DFT results

When the (10-10) face of WZ aluminium arsenide (film thickness 10.4 Å) is calculated with PBEsol+D3(BJ), the ionization energy is 5.28 eV. In experiments on AlAs (F-43m), the ionisation energy is 6 eV.